Calculated properties

V6SeS11 (P31m) by HSE06 -> theoretical band gap 0.3 eV
barium copper zirconium sulfide BaCu2ZrS4 (No. 7) by r²SCAN -> theoretical band gap 1.1 eV